First-principles data

α-cristobalite SiO2(101) with 4.9 single silanols per nm², gain peak (mostly the antisymmetric N-C stretch of CH3 bonded to N) in the infrared difference spectrum (after less before, reacting groups only, field normal to the surface, 20 cm-1 line width) of the step Mg-O-H* + Hf(NMe2)4 → Mg-O-Hf(NMe2)3* + HNMe2 (earlier: MgCp2 binds at O-H and loses Cp as CpH, then H2O replaces the grafted group's Cp with OH, releasing CpH), 1.6 nm² cell
functional: r²SCAN+rVV10
remark: such values missed their lab check in r2SCAN+rVV10; other bonds also changed, which the equation doesn't show; the product may have lower forms
harmonic frequency: 1179 cm-1

(0001)-oriented β-Si₃N₄ with 6.0 OH and 6.0 NH surface species per nm², band of the N-H stretch of hydrogen-bonded NH bonded to two Si (one mode per cell) at the reacting site after the step O-H* + Hf(NMe2)4 → O-Hf(NMe2)3* + HNMe2, 1.5 nm² supercell
functional: GGA-PBEsol
remark: such values missed their lab check in r2SCAN+rVV10; the product may have lower forms
harmonic frequency: 3361 cm-1

H/Si(111) (H-capped everywhere but the reacting site), band of the umbrella of SiH3 bonded to Si (2 modes per cell) at the reacting site after the step Si2H6(g) → SiH3* + SiH3* (at two neighbouring top atoms (bare Si and bare Si)), 1.2 nm² supercell
functional: GGA-PBEsol
remark: the product may have lower forms
intensity-weighted band center in the harmonic approximation: 814 cm-1

theta-Al₂O₃, Hf on the Al site neighboring a H interstitial, charge -2, Cs symmetry, local vibrational mode: the highest of 3
functional: RPBE at r²SCAN's lattice
harmonic wavenumber for a supercell of 100 lattice sites with single-k-point sampling: 1661 cm-1

adsorbate-free Mo(110), band of the umbrella of CH3 bonded to three Mo (mixed with the antisymmetric deformation of CH3 bonded to three Mo; one mode per cell) at the reacting site after the step NMe2* → NMe* + CH3* (earlier: NMe2 is adsorbed alone), 1.1 nm² supercell
functional: GGA-PBEsol
remark: such values missed their lab check in r2SCAN+rVV10; the product may have lower forms
harmonic frequency: 1183 cm-1

HfO₂(-111) (monoclinic, hydroxylated, terminal OH 2.3/nm², bridging OH 2.3/nm²), band of the torsion of OH bonded to Hf (mixed with the bend of OH bonded to Hf; motion of the slab's own bonds; one mode per cell) at the reacting site after the step O-H* + O-Hf(OH)3* → (O)2Hf(OH)2* + H2O (earlier: HfCl4 binds at O-H and loses Cl as HCl, then H2O replaces the grafted group's Cl with OH, releasing HCl (three times)), 1.3 nm² supercell
functional: rev-vdW-DF2
remark: such values missed their lab check in r2SCAN+rVV10; the product may have lower forms; less sure, as it couples to atoms that were held
harmonic frequency: 296 cm-1

adsorbate-free Ir(111), band of the up-and-down vibration of H bonded to three Ir (one mode per cell) at the reacting site before the step NMe2* + H* → HNMe2 (earlier: HNMe2 dissociates at a bond to H), 1.0 nm² supercell
functional: r²SCAN+rVV10
remark: such values missed their lab check in r2SCAN+rVV10
harmonic frequency: 1200 cm-1
harmonic wavenumber ν̃ of the deuterated analogue (D instead of H): 850 cm-1

wurtzite GaN in P63mc, Be on Ga's site next to a vacancy of N, charge 0, C3v symmetry, local vibrational mode: the highest of 3, 2-fold degenerate
functional: r²SCAN
remark: may lie within the host's longitudinal optical band
harmonic vibrational frequency: 781 cm-1
wavenumber ν̃ in the harmonic approximation from the smaller displacement set of the XC functional comparison: 785 cm-1